formula & space group & functional & G [GPa] & Young's modulus [GPa] \\
\hline
RbZn4SbTe3O16 & P2/m & PBEsol & 33 & 88 \\
cubic IrCd4 & Im-3m, cubic & r2SCAN & 33 & 87 \\